{"formula": "Ca9Pd", "sg": "P-31m", "case": "element: Pd", "xc": "r²SCAN, initial state alone", "average Pd 3d5/2 binding energy in the initial-state approximation [eV]": 335.82, "range of initial-state Pd 3d5/2 binding energies across sites [eV]": 0.00}